Computed values

[DD-r2SCAN] wurtzite zinc oxide (P63mc, hexagonal), complex formed by zinc-site silver and a vacancy on the oxygen sublattice, total magnetic moment 1 μB for q = 0 and 0 μB for q = -1 (remark: one charge is never the lowest (negative U)): transition level above valence band (0/-1) = 2.11 eV, transition level below conduction band (0/-1) = 1.24 eV
[B2GP-PLYP-D3(BJ)//ωB97X-D3(BJ)] the gas-phase ion-pair formation e⁻ + BPhCl2 → BCl2⁺ + Ph⁻ + e⁻ (remark: not checked against measurements): thermochemical threshold energy at 0 K = 11.37 eV
[RPBE//r2SCAN+rVV10] β-Si3N4(0001) surface with 6.0 Cl atoms and 6.0 NH groups per nm², etch step (*N)2(*NH)SiCl + HF(g) + NH3(g) → (*N)2SiClF + *NH2 + NH3(g) (HF breaking the Si-N back bond (to *NH), with NH3 as the proton's relay), A_cell = 1.50 nm² (remark: r2SCAN+rVV10 missed its lab check on barriers; other bonds change too; the path runs on past a lower adduct; the saddle may be that of another motion): activation barrier (from an intermediate) = 2.87 eV, transition-state energy (relative to the separated reactants) = 2.00 eV, reverse barrier (from an intermediate) = 1.79 eV, overall barrier (largest rise from any state to a later one, desorption included) = 2.87 eV
[harmonic transition-state theory on rev-vdW-DF2] loss of one O atom from adsorbed MoO2Br2 to the Mo(321) surface, leaving MoOBr2* and O*, at a CO precoverage of 7.2 per nm², slab cell with a surface area of 1.11 nm² (remark: this method missed its lab check on clean surfaces' barriers; the layer rearranges into a higher form than its reference, and a lower one may exist; it may split as it lands; may be too fast, as any rise to the separated fragments isn't counted): log10 of the forward rate constant in s⁻¹ (200 °C) = 7.0, log10 of the forward rate constant in s⁻¹ (300 °C) = 8.1, log10 of the forward rate constant in s⁻¹ (400 °C) = 8.9
[r2SCAN ΔSCF on r2SCAN+rVV10 geometries] clean m-ZrO2(-111), Cl atom (bonded to B) of intact adsorbed BCl3, 0.75 nm⁻² coverage (remark: its lab check passed, but had no case like this): core-level Cl 2p3/2 binding energy (from the vacuum level of the adsorbate-free surface, calibrated to one measured line) = 204.07 eV
[ωB97M-V//ωB97X-D3(BJ)] gas-phase dissociation W(CO)4(py)⁻ → W(CO)4⁻ + pyridine, py: pyridine (remark: not checked against measurements): dissociation energy at 0 K = 1.37 eV
[rev-vdW-DF2] Mg-substituted Ru(10-11) (one host atom replaced in the top layer): height of Mg above the clean surface's top atoms = 0.52 Å, displacement of Mg from the lattice site = 0.54 Å, distance from Mg to the nearest Ru = 2.74 Å, Bader charge of Mg = 1.37 e, largest displacement of a host atom = 0.10 Å
[r2SCAN+rVV10] hydroxylated m-HfO2(-111) slab with 2.3 singly coordinated and 2.3 bridge-bonded OH groups per nm² of surface, surface O atom (bonded to 3 Hf, and to Sn of the adsorbate; 1.3 Å below the adsorbate-free surface's top heavy atom) beside the adsorbed product of the step O-H* + Sn(NMe2)4 → O-Sn(NMe2)3* + HNMe2, 0.76 nm⁻² coverage (remark: the product may have lower forms): shortest bond length O-Hf = 2.19 Å, longest bond length O-Hf = 2.26 Å, bond length O-Sn (to the adsorbate) = 2.24 Å
[r2SCAN on HSE06 geometries] silicon-I, complex formed by indium on a lattice site and sulfur on a lattice site, charge 0, spin 1/2, about C3v symmetry, nucleus: Si with 4 Si at 2.35 to 2.37 Å, 3.76 Å from the atom with the most spin, mean of 6 alike (remark: probably depends on the cell's size; the isotropic part lacks core polarization): isotropic ²⁹Si hyperfine coupling a = -18.5 MHz, axial ²⁹Si hyperfine coupling b (A∥ = a + 2b) = -1.02 MHz
[PBEsol] Mo36Si24C40 as a non-crystalline solid, formed by rapid cooling of the melt (remark: some light atoms bonded to each other; a learned potential made the glass): density of states at the Fermi level = 0.40 states/(eV atom)
[r2SCAN ΔSCF] wurtzite aluminum nitride (P63mc, hexagonal), complex formed by aluminum-site lithium and aluminum-site silicon, charge -1, atom: Li with 4 N at 2.00 to 2.10 Å, part of the defect (remark: such values missed their lab check, which had only other elements): core-level Li 1s binding-energy shift (relative to Li on Al's site at charge -2) = 0.63 eV, initial-state part of the Li 1s shift (relative to Li on Al's site at charge -2) = 0.61 eV, final-state (screening) part of the Li 1s shift (relative to Li on Al's site at charge -2) = 0.02 eV
[G0W0@ωB97X-D3(BJ)//ωB97X-D3(BJ)] gaseous MgH(NMe2), name: (dimethylamido)hydridomagnesium (remark: not checked against measurements): binding energy of occupied level 8 (counted from the highest, with levels of like energy grouped) = 15.5 eV, binding energy of occupied level 9 (counted from the highest, with levels of like energy grouped) = 19.6 eV, binding energy of occupied level 10 (counted from the highest, with levels of like energy grouped) = 22.5 eV, binding energy of occupied level 11 (counted from the highest, with levels of like energy grouped) = 26.7 eV
[HSE06 ΔSCF] a-HfO2 on a-InGaZn4O7, added Hf atom (bonded to 6 O at 2.02 to 2.17 Å; 2.0 Å into the amorphous InGaZn4O7 from the interface) at Hf on Zn's site with added H (charge +3; 3.5 Å into the amorphous InGaZn4O7 from the interface) in a stack (remark: atoms' shifts narrowly missed their lab check; one small model of the interface; includes a wider rearrangement of the stack; the frozen core made Hf's shifts 21% too large in test molecules; includes this model's interface dipole): core-level Hf 4f binding-energy shift (relative to the mean line inside the amorphous HfO2 without the defect) = 0.32 eV
[r2SCAN-D4//rev-vdW-DF2] the sublimation Os2(C5Me5)2H4(s) → Os2(C5Me5)2H4(g), molecular crystal, space group P2/c, 2 formula units per primitive cell (remark: the same calculation in rev-vdW-DF2 missed its lab check on differences between like compounds): static sublimation energy (no vibrations) = 122.9 kJ/mol, sublimation enthalpy at 298 K = 123.1 kJ/mol, D4 dispersion part of the static sublimation energy = 89.3 kJ/mol
[RPBE//rev-vdW-DF2] the reaction Si2H6* → 2 SiH3* on Si-terminated tetragonal MoSi2(112) precovered with 4.0 N(CH3)2 per nm², 1.24 nm² cell (remark: the barrier may be too high, as the path starts above the reactants' lowest state; the reactant is unbound in this method, so this means little): activation barrier from the adsorbed reactant = 2.51 eV
[r²SCAN] bixbyite indium(III) oxide, complex formed by indium-site zinc and a vacancy on the indium sublattice, on In bonded to 6 O at 2.18 Å on average and In bonded to 6 O at 2.19 Å on average, magnetization 3 μB per cell at charge +1 and 2 μB per cell at charge 0 (remark: the same atoms are lower as another defect; the spin is unsure; such values missed their lab check): relaxation energy (charge +1, from the geometry of charge 0) = 0.37 eV, Huang Rhys factor (charge +1, from the geometry of charge 0) = 9.3, effective phonon energy (charge +1, along the +1/0 configuration coordinate) = 25 meV, relaxation energy (charge 0, from the geometry of charge +1) = 0.43 eV, Huang Rhys factor (charge 0, from the geometry of charge +1) = 11, effective phonon energy (charge 0, along the +1/0 configuration coordinate) = 27 meV
[DD-PBE0 on HSE06 geometries] HfSiO4 (hafnium silicate) (I41/amd, tetragonal), hafnium-site nickel, charge -2, spin 1, about C2v symmetry, nucleus: Si with 4 O at 1.61 to 1.64 Å, 3.71 Å from the atom with the most spin, mean of 2 alike (remark: the isotropic part lacks core polarization): isotropic ²⁹Si hyperfine coupling a = -1.46 MHz, axial ²⁹Si hyperfine coupling b (A∥ = a + 2b) = -0.42 MHz
[r2SCAN on HSE06 geometries] α-quartz SiO2 (P3221), Tc on Si's site, charge +1, spin 1, about C2 symmetry, nucleus: Tc with 4 O at 1.80 Å, part of the defect and with the most spin (remark: not checked against measurements): quadrupole coupling eQVzz/h of ⁹⁹Tc = -12.9 MHz
[TASK] interstitial H near the interface of SiO2 on the polar faces of GaN, 1.8 Å into the amorphous SiO2 from interface 1, the Ga face, (0001), of GaN against SiO2, bonded to 1 O at charge +1, bonded to 1 Si at charge -1 (remark: one site in one model; shallow levels aren't counted; includes a wider rearrangement of the stack; its depth differs with its charge): stable charge with the Fermi level at the VBM of GaN = 1 e, stable charge with the Fermi level at the CBM of GaN = -1 e
[r2SCAN+rVV10] polar Pca2₁ phase of ZrO2 with 6.25 cat.% Ce, +1% biaxially strained (111) film, disorder represented by a single Zr30Ce2O64 SQS, concerted polarization flip, polar and spacer layers exchanging roles: mean travel of the anions relative to the cations = 0.537 Å, effective charge of an anion over its travel = -1.96 e
[r2SCAN ΔSCF] amorphous InZnO_x (In/Zn = 5/1), O atom (neighbours In at 2.08 Å (which has 5 O), In at 2.09 Å (5 O), Zn at 2.18 Å (5 O), In at 2.38 Å (5 O); 1.88 Å from the defect) at an O vacancy (charge +2; the missing O was bonded to 2 In and 1 Zn; nearest metals Zn at 2.3 Å, In at 2.3 Å, In at 2.5 Å, Zn at 3.0 Å and Zn at 3.1 Å) (remark: not checked against measurements; a learned potential made the glass; without the cell's charged background, about 0.2 eV higher per unit of positive charge): core-level O 1s binding-energy shift (relative to its element's mean in the defect-free film) = 0.61 eV
[DD-PBE0 on HSE06 geometries] ordered Hf0.5Zr0.5O2 (Pc, monoclinic), complex formed by hafnium-site tantalum and zirconium-site yttrium, polar orthorhombic phase, Hf and Zr in alternate (001) planes, charge -1, spin 1/2, about C1 symmetry, nucleus: O with 1 Ta at 2.04 Å, 1 Zr at 2.14 Å and 1 Hf at 2.16 Å, 2.04 Å from the atom with the most spin: isotropic ¹⁷O hyperfine coupling a = 3.88 MHz, axial ¹⁷O hyperfine coupling b (A∥ = a + 2b) = -3.62 MHz, quadrupole coupling eQVzz/h of ¹⁷O = 2.52 MHz, net spin on the atom (in its Voronoi cell) = 0.040 electrons
[RPBE on rescaled r2SCAN geometries] Ti3SiC2 (titanium silicon carbide) (P63/mmc, hexagonal), O at a vacancy trap on the Ti sublattice, most stable of the nonequivalent Ti vacancy sites, O neighboring 3 Ti, one Si displaced from its regular site to a lattice site of Ti (remark: not checked against measurements; the lowest interstitial has a host atom off its site, which may take a high barrier to reach; the lone vacancy reconstructs, with one Si atom moved from its own site to a site of Ti): binding energy of interstitial O to the vacancy (positive if they attract, without zero-point energy) = 1.34 eV, binding energy of interstitial O to the vacancy (positive if they attract, with zero-point energy from r2SCAN) = 1.34 eV
[HISS] O on N's site near the interface of Al2O3 on GaN(0001), 3.5 Å into the GaN from interface 2, the N face, (000-1), of GaN against Al2O3, at a site bonded to 4 Ga, Fermi level at the VBM of GaN, against O2 molecules and N2 molecules (remark: one site in one model; not checked against measurements): formation energy (charge +1) = -4.65 eV